According to optPBE-vdW, tetragonal PtNi₅ (space group P4/mmm) has a magnetic moment of 0.55 μB/atom. At the HISS level, tetragonal DyAgTe₂(001) surface (space group P4̄2₁m) (4.7-Å-thick slab) shows a magnetic moment of 1.25 μB/atom. According to r2SCAN meta-GGA, orthorhombic Ca₄FePtO₈ (space group Cmmm) has a magnetic moment of 0.29 μB/atom. At the WC level, L12 Fe₃Ni(111) surface (6.0-Å-thick slab) shows a magnetic moment of 2.09 μB/atom. At the HSE06 hybrid DFT level, orthorhombic Co₃Ni₅ (space group Cmmm) shows a magnetic moment of 1.20 μB/atom. At the DFT (PBEsol) level, the (10-10) surface of Ag2Cr2TiSe6 (space group P-31m) (16.3 Å film) shows a magnetic moment of 0.55 μB/atom. According to HSE06 hybrid DFT, monoclinic Co₂Pt₂Cu₃ (space group C2/m) has a magnetic moment of 0.71 μB/atom. According to DFT (PBEsol), tetragonal MnNi₂(001) surface (space group I4₁/amd) (5.4-Å-thick slab) has a magnetic moment of 1.51 μB/atom. At the PBEsol+SOC level, monoclinic MnGeCl₄ (space group C2/m) shows a magnetic moment of 0.83 μB/atom. According to DFT-LDA, a two-dimensional crystal of monoclinic Tl₂ReBr₆ (space group C2/m) (2 layers thick) (remark: not the ground state) has a magnetic moment of 0.33 μB/atom. At the LDA+SOC level, LiMnPt2Sn2 (space group P-4m2) shows a magnetic moment of 0.58 μB/atom. At the HSE06 hybrid DFT level, monoclinic FeCo₄Ge (space group C2/m) shows a magnetic moment of 1.70 μB/atom. At the mBEEF level, the (10-10) surface of Fe3As (space group P63/mmc) (8.7 Å film) shows a magnetic moment of 1.94 μB/atom. At the optPBE-vdW level, monoclinic ordered Mn₂Ga₀.₅Al₂.₅(100) surface (space group C2/m) (17.7-Å-thick slab) shows a magnetic moment of 0.99 μB/atom. At the DFT (PBEsol) level, trigonal V₂CoNi₂Si₄(112̄0) surface (space group P3m1) (7.5-Å-thick slab) shows a magnetic moment of 0.32 μB/atom. At the DFT (PBEsol) level, triclinic CuSnF₆ (space group P1̄) shows a magnetic moment of 0.12 μB/atom. At the r2SCAN meta-GGA level, orthorhombic IrNi₆Ag (space group Fmmm) shows a magnetic moment of 0.65 μB/atom. At the DFT (PBEsol) level, rhombohedral Fe₄Ni(101̄1) surface (space group R3̄m) (6.3-Å-thick slab) shows a magnetic moment of 2.18 μB/atom. According to HSE06 hybrid DFT, monoclinic Fe₄ZnGa(010) surface (space group C2/m) (6.0-Å-thick slab) has a magnetic moment of 1.92 μB/atom. According to rVV10, a two-dimensional crystal of rhombohedral Li₂IrCl₆ (space group R3̄) (2 layers thick) has a magnetic moment of 0.11 μB/atom. According to HISS, orthorhombic RuNi₅(010) surface (space group Pmmn) (11.2-Å-thick slab) has a magnetic moment of 1.11 μB/atom. At the DFT (PBEsol) level, a (110)-oriented film of Co₄Cu (slab thickness ca. 12 Å, Miller indices {210} in the underlying cubic lattice, Ni substitution at the outermost Co positions) shows a magnetic moment of 1.21 μB/atom. According to DFT (PBEsol), tetragonal Hf₃TaMn₄(110) surface (space group P4/mmm) (6.6-Å-thick slab) has a magnetic moment of 0.68 μB/atom. According to DFT (PBEsol), monoclinic Fe₄Pt₂Pd₃(100) surface (space group C2/m) (16.0-Å-thick slab) has a magnetic moment of 1.54 μB/atom. At the DFT (PBEsol) level, tetragonal Ni₃Fe(100) surface (space group P4/nmm) (7.3-Å-thick slab) shows a magnetic moment of 1.17 μB/atom. At the GAM level, rhombohedral Pd₅Ni(101̄0) surface (space group R32) (6.7-Å-thick slab) shows a magnetic moment of 0.45 μB/atom. According to DFT-LDA, trigonal RuCo₂Ag(112̄0) surface (space group P3m1) (7.9-Å-thick slab) has a magnetic moment of 0.89 μB/atom. According to r²SCAN+rVV10, hexagonal MgFe₂(101̄0) surface (space group P6₃/mmc) (4.1-Å-thick slab) has a magnetic moment of 1.83 μB/atom. According to vdW-DF2, hcp Ni(101̄1) surface (3.7-Å-thick slab) has a magnetic moment of 0.72 μB/atom. According to r2SCAN meta-GGA, tetragonal Na₃CoO₂(100) surface (space group P4₂/mnm) (4.6-Å-thick slab) has a magnetic moment of 0.33 μB/atom. According to HSE06 hybrid DFT, the (10-11) surface of MnSn (space group P6/mmm) (4.2 Å film) has a magnetic moment of 2.00 μB/atom. According to DFT (PBEsol), cubic NpB₁₂(001) surface (space group Fm3̄m) (7.4-Å-thick slab) (remark: doubtful) has a magnetic moment of 0.23 μB/atom.